Computed values

wurtzite AlN (P6_3mc), Si atom occupying an Al lattice site paired with an O atom occupying a N lattice site, charge-state-specific ground-state geometry by HSE06 (remark: a charge isn't stable at this strain; not checked against measurements) → formation enthalpy change ΔHf of the defect (q = -1, EF = E_VBM) at +1.5% hydrostatic volumetric strain -65 meV, formation enthalpy change of the defect in charge state -1 with +2% equibiaxial strain in the (001) plane, Fermi energy at the valence-band edge -274 meV, ΔE_form (+1% strain, uniaxial stress ∥ [100], q = -1, EF at VBM, most stable orientation) -68 meV
anatase (TiO2), Ti vacancy paired with the O vacancy, charge-state-specific ground-state geometry by HSE06 (remark: an unsure charge correction; not checked against measurements) → formation enthalpy change ΔHf of the defect (q = -2, EF = E_VBM) at +1.5% hydrostatic volumetric strain -182 meV, formation enthalpy change of the defect in charge state -2 with +2% equibiaxial strain in the (001) plane, Fermi energy at the valence-band edge -599 meV, ΔE_form (+1% strain, uniaxial stress ∥ [100], q = -2, EF at VBM, most stable orientation) -124 meV